Simulation summary

r²SCAN ΔSCF on r²SCAN+rVV10 geometries predicts that a Cl atom (bonded to Si; accepting an H bond from O; one of 2 alike) of intact adsorbed Si2Cl6 on amorphous HfO2 with 6.7 OH per nm² (coverage 0.84 per nm²) (remark: its lab check passed, but had no case like this; one small patch, and a learned potential made the glass; at best metastable, as a reacted form is lower) has a core-level Cl 2p3/2 binding energy (from the vacuum level of the adsorbate-free surface, calibrated to one measured line) of 202.67 eV.